Task: estimate the transition-state theory on optB88-vdW//r²SCAN+rVV10 result for the reaction Ru(dmbd)(CO)3 → RuC9H10O3* (in which the surface's O-H bond parts; Ru(dmbd)(CO)3 = tricarbonyl(2,3-dimethylbutadiene)ruthenium) on hydroxylated monoclinic HfO2(-111) slab with a terminal OH density of 2.3 nm⁻² and a bridging OH density of 2.3 nm⁻² (1.31 nm² supercell, gas pressure 10 Pa) (remark: r2SCAN+rVV10 missed its lab check on sticking probabilities).
Answer: Arrhenius activation energy at 250 °C, relative to the adsorbed state 0.76 eV, log10 of the first-order rate constant for reaction of the adsorbed species, in s⁻¹, at 250 °C 4.5, log10 of the reverse rate constant in s⁻¹ at 250 °C 8.0 and log10(forward TOF / s⁻¹) at 250 °C, without the back reaction -0.9

Task: estimate the transition-state theory on optB88-vdW//r²SCAN+rVV10 result for the reaction Mo(cht)(CO)3 → C10H7MoO3* + H* (by C-H scission; Mo(cht)(CO)3 = tricarbonyl(cycloheptatriene)molybdenum) at a full inhibitor layer of aniline (bound by aniline → C6H6N* + ½ H2; 2.7 per nm²), less one molecule per cell, on bare W(110) (1.48 nm² cell, gas at 10 Pa) (remark: not checked against measurements; with estimated vibrations).
Answer: Arrhenius activation energy at 250 °C, relative to the adsorbed state 0.50 eV, log10 of the first-order rate constant for reaction of the adsorbed species, in s⁻¹, at 250 °C 8.3, log10 of the reverse rate constant in s⁻¹ at 250 °C 4.0 and log10 of the reactive uptake coefficient at 250 °C -0.3

Q: What does transition-state theory on rev-vdW-DF2//r²SCAN+rVV10 give for the reaction N-H* + MoF6 → N-MoF5* + HF on TiN(111):NH (one NH in each N site of the next layer to grow) (0.93 nm² supercell, gas pressure 10 Pa) (remark: this method missed its lab check on sticking probabilities; crowded by its periodic images; the adsorbed molecule is an ion)?
A: The Arrhenius activation energy at 250 °C, relative to the adsorbed state is 1.67 eV and the log10 of the first-order rate constant for reaction of the adsorbed species, in s⁻¹, at 250 °C is -5.3.

Q: What does transition-state theory on HSE06-D3(BJ)//r²SCAN+rVV10 give for the reaction [C8H18O3P]* + Mo(CO)6 → [C8H18O3P]Mo(CO)5* + CO at a full inhibitor layer of octylphosphonic acid (bound by OctPO3H2 + OH* → PC8H18O3* + H2O; 4.1 per nm²), less one molecule per cell, on amorphous SiO2 with 4.1 OH per nm² (1.45 nm² cell, gas at 10 Pa) (remark: not checked against measurements; an unconfirmed saddle; one patch of a glass that a learned potential made; the reference layer relaxed to a lower form; the slab has a lower form; with estimated vibrations)?
A: The Arrhenius activation energy at 250 °C, relative to the adsorbed state is 2.05 eV, the log10 of the first-order rate constant for reaction of the adsorbed species, in s⁻¹, at 250 °C is -7.7, the log10 of the reverse rate constant in s⁻¹ at 250 °C is 8.4 and the log10 of the reactive uptake coefficient at 250 °C is -20.2.